Simulation summary

At the hybrid DFT (HSE06) level, a neutral tellurium vacancy (V_Te) (next to 2 Hg and 2 Zn) in Hg3Zn3Se4Te2 (Cm, no. 8) (36-atom cell) shows a mean outward shift of the defect site's first shell of neighbours of -0.193 Å and a largest shift of a host atom of 0.898 Å. At the hybrid DFT (HSE06) level, the (010) Sr2NiGe2 surface (C2/m, no. 12) (8.6 Å film) shows a work function of 3.1 eV. At the BEEF-vdW level, SrMg2Au (Cmcm) shows a theoretical band gap of 0.0 eV. At the r2SCANh level, SrB2C2 (I4/mcm, no. 140) shows a theoretical band gap of 1.0 eV. At the HSE12 level, the (110) Sc5Ag4Al surface (P4/mmm, no. 123) (9.6 Å film) shows a work function of 3.7 eV. At the MACE-MPA-0 (machine-learned potential) level, Pb substituting for Pd (13-fold site) in Pd6Sn2Te (P-62m) (1 in 18) shows a substitution energy of 1.4 eV. According to DFT (LDA), germanium-site vanadium (site 1 of 2) in GeS2 (Fdd2, no. 43) (1 in 12) has a net spin moment of the cell of 1 μB and a largest spin moment on one atom of 0.820 μB. According to DFT (r2SCAN), the (010) CaMg5Ag2 surface (Immm, no. 71) (13.0 Å film) has a mean distance to the nearest neighbour of 2.848 Å, a distance between the film's outermost nuclei of 12.10 Å and a shortest distance between two atoms of 2.712 Å. According to r2SCAN+rVV10, Nb substituting for W in WMoSe2Te2 (P-3m1) (1 in 6) (remark: doubtful) has a net spin moment of the cell of 0.198 μB and a largest spin moment on one atom of 0.045 μB. At the r2SCAN+D3(BJ) level, a neutral indium-on-magnesium antisite (In_Mg) (site 2 of 2) in SrMg6In6 (C2/m, no. 12) (26-atom cell, from the pure elements) shows a formation energy of 0.2 eV. According to r2SCAN+D3(BJ)-ATM, a neutral magnesium vacancy (Vac_Mg) (site 3 of 3) in Mg6VZnO8 (P4/mmm, no. 123) (32-atom cell, from the pure elements) has a formation energy of 3.0 eV. At the r2SCAN+D4 level, a neutral cadmium vacancy (V_Cd) (site 5 of 5) in Cd5ZnS5Te (P3m1, no. 156) (36-atom cell) (remark: doubtful) shows a net spin moment of the cell of 0.125 μB and a largest spin moment on one atom of 0.026 μB. At the SevenNet-l3i5 (machine-learned potential) level, Ti2TaMo3 (P3m1, no. 156) shows a volume of 16 Å³ per atom. At the GAM level, the (11-20) FeCo4Ni3 surface (R3m, no. 160) (4.9 Å film) shows a work function of 4.2 eV. According to DFT (PBEsol), La2ZnSi (P21/m, no. 11) has a lowest optical phonon at the zone centre (negative if imaginary) of 64.36 cm⁻¹. At the DFT (LDA) level, a neutral O vacancy (site 1 of 3) in SrGa2O4 (Ama2) (42-atom cell) shows a theoretical widest gap near the Fermi level of 2.305 eV and a theoretical gap between filled and empty levels of 2.305 eV. Experiment gives undoped SrGa2O4 (phase not stated) an optical gap of 4.7 eV (optical absorption). According to DFT (PBEsol), the (110) surface of BiNbO4 (Cmc21) (11.3 Å film) has a theoretical band gap of 2.7 eV. As measured, bulk BiNbO4 (phase not stated) has a band gap of 3.5 eV. At the hybrid DFT (HSE06) level, a neutral arsenic vacancy (V_As) (next to 1 B) in Ga2B4As3Sb3 (P3m1, no. 156) (36-atom cell, from the pure elements) (remark: doubtful: it includes the strain energy of another functional's geometry) shows a formation energy of 2.9 eV. According to DFT (r2SCAN), a neutral silver vacancy (V_Ag) (14-fold site) in Mg2Sc3Ag3 (C2/m, no. 12) (32-atom cell) (remark: doubtful: the average over energy may be far from the value at the Fermi level itself, and can even change the other way) has a density of states within about 0.4 eV of the Fermi level of 0.794 states/eV per atom. According to hybrid DFT (HSE06), the (100) surface of TaRuRhGe (I-4m2) (8.0 Å film) has a theoretical band gap of 0.0 eV. According to DFT (r2SCAN), the (100) Ba2CdBi2 surface (Cmc21, no. 36) (10.0 Å film) has an electron affinity of 3.0 eV. At the PET-OMAD-S (machine-learned potential) level, Cs8Rb2KNaAs4 (Imm2, no. 44) shows a shear modulus (Hill average) of 6.66 GPa, a Young's modulus (Hill average) of 16.85 GPa, a highest zone-centre vibration of the computed cell of 126.8 cm⁻¹, an energy of mixing from Cs4RbKAs2 and Cs4RbNaAs2 in the P-6m2 structure of -0.258 meV/atom, a Poisson's ratio (Hill average) of 0.264 and a longitudinal speed of sound in a polycrystal of 2.305 km/s. According to DFT (LDA), Ba2Au2Sn (C2/m, no. 12) has a density of states within about 0.4 eV of the Fermi level of 0.465 states/eV per atom. At the TASK level, the (001) surface of K2VBr6 (C2/m) (11.8 Å film) shows a net magnetic moment of 0.1 μB per atom.